[DFT-LDA] monoclinic (P21/c) ZrO2 with La on 6.25% and Ge on 3.12% of cation sites and compensating vacancies on 1.56% of O sites, unstressed, disorder represented by a single Zr29La2GeO63 quasirandom cell: ε_r^S (static, mean) = 20.0, ε_min^S (static, smallest principal value) = 16.6, intermediate principal static dielectric constant at constant strain = 20.8, ε_max^S (static, largest principal value) = 22.5
[HSE06 hybrid DFT] monoclinic hafnium(IV) oxide, missing O atom paired with a Nb atom occupying a Hf lattice site, O site type: 4 × Hf at mean 2.20 Å, spin polarization 1 μB at q = 0 and 2 μB at q = -1: mass-weighted displacement ΔQ between charge states 0 and -1 = 1.56 amu^½ Å, maximum ionic displacement between the 0 and -1 charge states = 0.10 Å
[r2SCAN ΔSCF] amorphous mixed oxide of indium, gallium and zinc in the atomic proportions 3:1:1, Ga atom (with a share of the trapped electrons; neighbours O at 1.87, 1.90 and 1.91 Å; nearest metal In at 2.73 Å; 1.7 Å from the defect) at an O vacancy (charge 0; the missing O was bonded to 2 In, 1 Ga and 1 Zn; nearest metals In at 1.4 Å, Ga at 1.7 Å, Zn at 2.5 Å, In at 2.5 Å and In at 3.7 Å) (remark: not checked against measurements; a learned potential made the glass): E_B(Ga 2p) − ⟨E_B(Ga 2p, defect-free film)⟩ = -0.51 eV
[scalar-relativistic MP2] neutral Rh atom interacting with a neutral Ba atom in vacuum, zero of energy at infinitely separated atoms, lowest electronic state obtained (remark: not checked against measurements): interaction energy at a separation of 1.3 Å = 61.62 eV, interaction energy at a separation of 1.4 Å = 36.44 eV, interaction energy at a separation of 1.5 Å = 20.42 eV
[transition-state theory on rev-vdW-DF2//r2SCAN+rVV10] a-WO3 surface (4.1 OH nm⁻²) representing the native oxide of tungsten, reaction [C5H13O2Si]* + Ru(tmm)(CO)3 → [C5H13O2Si]Ru(tmm)(CO)2* + CO (Ru(tmm)(CO)3 = tricarbonyl(trimethylenemethane)ruthenium) at a full inhibitor layer of trimethoxy(propyl)silane (bound by Si(nPr)(OMe)3 + H* → SiC5H13O2* + CH4O; 2.0 per nm²), at a gas pressure of 10 Pa, in a 1.46 nm² simulation cell (remark: not checked against measurements; an unconfirmed saddle; one patch of a glass that a learned potential made; with estimated vibrations): log10 of the forward rate constant from the adsorbed state (s⁻¹) at 250 °C = -6.8
[RPBE on rescaled PBEsol geometries] Cu [Fm-3m], step along [1-10] on the (110) surface, unreconstructed, one layer high, from the vicinal (7 7 -1) surface with terraces 12.5 Å wide (remark: rough, as it depends on the slab's thickness; such dipoles came out smaller than the few measured ones): electric dipole moment of one repeat length of step (positive for work function change ΔΦ < 0) = -0.028 D
[r2SCAN on HSE06 geometries] 4H-carborundum, F interstitial paired with a missing Si atom, 4H polytype, charge -1, spin 1, on the hexagonal site of Si, about Cs symmetry, nucleus: C with 4 Si at 1.87 to 1.90 Å, 2.93 Å from the atom with the most spin: integrated spin magnetization in the atom's Voronoi volume = 0.023 electrons
[LC-ωPBE-D3(BJ)/SMD//B3LYP-D4] Si-O cleavage by aqueous HF/CH3COOH in a Si(OH)F2-OSiH3 cluster representing SiO2, reactants plus 3 explicit H2O, preformed etchant complex conc. 1 M, associative mechanism (remark: this method missed its lab check): ΔG_RC relative to isolated reactants (T = 25 °C) = 15.2 kJ mol⁻¹, G_rel of the 1st TS (forming Si–F bond, 25 °C, zero at separated reactants) = 38.2 kJ mol⁻¹, free energy of intermediate 1 (adduct) at 25 °C with respect to the separated reactants = 5.6 kJ mol⁻¹, Gibbs free energy of the second transition state (H transfer) relative to the separated reactants at 25 °C = 28.8 kJ mol⁻¹, relative Gibbs energy of the adduct INT2 (25 °C, separated reactants as zero) = 28.5 kJ mol⁻¹, ΔG of the product complex vs. separated reactants (25 °C) = 26.6 kJ mol⁻¹
[r2SCAN+rVV10] hydroxylated monoclinic ZrO2 (-111) facet with 4.5 μ-OH groups per nm², O atom (in HO2; bonded to O, and to 2 Zr of the surface; accepting an H bond from O) of reacted H2O2 (split into HO2 (on Zr) and H (on O)), areal coverage of 0.75 per square nanometer (remark: other products may be lower): interatomic distance between bonded O atoms = 1.48 Å, minimum O–Zr bond distance to the substrate = 2.24 Å, O-Zr bond length to surface (max) = 2.77 Å, H-to-acceptor distance in the hydrogen bond received from oxygen = 1.73 Å, perpendicular height above the outermost heavy atom of the adsorbate-free substrate = -0.1 Å
[PBEsol ΔSCF on r2SCAN+rVV10 geometries] gaseous N-methylmethanimine (MeNCH2), C atom (bonded to 2 H and N), in the isolated-molecule limit: C 1s binding energy (referenced to the vacuum level, calibrated to one measured line) = 291.87 eV, shift in C 1s core ionisation energy relative to carbon attached to 4 H in CH4 gas = 1.03 eV
[DD-PBE0] O_i in a-In-Ga-Zn-O (In:Ga:Zn = 2:1:1), at the position where it settles into a peroxide moiety at charge 0, one O threefold coordinated by In at 2.25, 2.27 and 2.28 Å, the other twofold at 2.15 and 2.59 Å (remark: a learned potential made the glass; not checked against measurements, and a related check on crystals missed; one site in one model): (0/2-) CTL below the CBM = 1.62 eV, (0/2-) CTL above the VBM = 1.70 eV
[r2SCAN-D4//ωB97X-D3(BJ)] unimolecular decomposition of CH2FO(g) to HCOF(g) and H(g), parent molecule: fluoromethoxy radical (remark: not checked against measurements): energy required to break the bond at T = 0 K = 0.60 eV
[rev-vdW-DF2//r2SCAN+rVV10] otherwise Cl-saturated Si(001)(2×1) containing rebonded SB steps, reaction Cl* + H* → HCl(g) (recombinative desorption) at two neighbouring rebonded atoms at a step's foot (Ge-Cl and Ge-H), in-plane supercell area 4.73 nm² (remark: r2SCAN+rVV10 missed its lab check on barriers; a state with two lone dangling bonds may have a lower, spin-polarized form; the saddle may be that of another motion): barrier height = 1.59 eV, reverse barrier from the adsorbed products = 0.07 eV, maximum uphill energy along the full pathway through desorption, from any state to any later one = 2.14 eV
[r2SCAN meta-GGA] cobalt disilicide [Fm-3m], 1/2[1-10](111) slip, 1.57 Å between the planes across the cut, both in-plane directions elongated by 2%: magnitude of the slip displacement vector = 3.834 Å
[DFT (PBEsol)] nickel disilicide [Fm-3m], C atoms dispersed at random in the lattice interstices, N_defects/N_sites = 2.9/100 (remark: many defects may have changed form on relaxing): typical d_NN(C–C) = 4.60 Å, typical distance d(C–Ni) to the closest Ni atom = 1.91 Å, typical distance d(C–Si) to the closest Si atom = 1.80 Å, typical d_NN(Ni–Ni) = 3.69 Å, typical distance d(Ni–Si) to the closest Si atom = 2.30 Å, typical d_NN(Si–Si) = 2.60 Å
[B3LYP-D4/C-PCM with no outer waters] aqueous [Ru(C3H6NO3)(H2O)4]²⁺, octahedral, doublet, ligand bound by 1 amine N and 1 carboxyl O, protonated at alcohol O; ligand, in any protonation state: L-serinate: O–H bond length for the most positively charged H = 0.974 Å, zero-point energy = 546.1 kJ mol⁻¹, number of atoms coordinated to Ru = 6
[ωB97X-D3(BJ)] gaseous Si(CF3)F⁺, doublet, cation of: fluoro(trifluoromethyl)silicon: zero-point energy = 0.445 eV, harmonic frequency of the softest vibrational mode = 39 cm⁻¹, max. harmonic vib. freq. = 1358 cm⁻¹
[LAK + Boltzmann transport with a constant mean free path] Li2PtSb [F-43m], after r2SCAN structural relaxation (remark: the same calculation in r2SCAN missed its lab check): weak-field ordinary Hall coefficient at 295 K = 2.57 ×10⁻¹⁰ m³/C
[r2SCAN+rVV10] single Zr atom on freestanding pristine monolayer 1T-SnS2, at its final position after adsorption: Zr Bader charge = 1.84 e, shortest Zr–S interatomic distance = 2.39 Å, shortest Zr–Sn interatomic distance = 2.79 Å
[HSE06 hybrid DFT] diamond cubic elemental silicon [Fd-3m], C interstitial paired with Ga on a lattice site, total magnetization (μB): 1 for q = 0, 0 for q = -1, metastable minimum for q = -1 (remark: such values missed their lab check): free-to-bound emission linewidth at 0 K (hole capture in charge state -1) = 0.12 eV
[optB88-vdW//rev-vdW-DF2] CC(O)CCO* dissociation to 2 CCO* on Mo(321) (remark: not checked against measurements): reaction energy at infinite separation of the adsorbed species = -0.37 eV
[r2SCAN + T-matrix and Boltzmann transport] magnesium monoxide [Fm-3m], Zr atom occupying a Mg lattice site, +2 charge state, 1 × 10²⁰ defects per cm³, excluding phonon scattering by free carriers (remark: this method missed its lab check on dopants that give free carriers): phonon thermal conductivity at 300 K with the defect's mass mismatch but unchanged force constants = 44.5 W/(m·K)
[r2SCAN meta-GGA] AlB2-type TiB2 [P6/mmm]: unit-cell parameter a = 3.025 Å, lattice parameter c = 3.222 Å; vs expt.: a = 3.028 Å (hexagonal)
[transition-state theory on optB88-vdW//r2SCAN+rVV10 (no better than guessing on published processes)] bare Cu(111) versus amorphous HfO2 with 6.7 OH per nm², initial uptake of HfI4 after the inhibitor acetylacetone (enol) (100 Pa; a full layer wherever it stays), precursor at 10 Pa (remark: r2SCAN+rVV10 missed its lab check on sticking probabilities; first steps on ideal surfaces, not a film's selectivity; one patch of a glass that a learned potential made; this approach missed its lab check on selectivity; uptake on Cu(111) is rough; uptake on HfO2 is rough): decadic logarithm of the uptake rate ratio r(Cu(111))/r(HfO2) at 150 °C = 10.2, decadic logarithm of the uptake rate ratio r(Cu(111))/r(HfO2) at 250 °C = 9.3, decadic logarithm of the uptake rate ratio r(Cu(111))/r(HfO2) at 350 °C = 7.8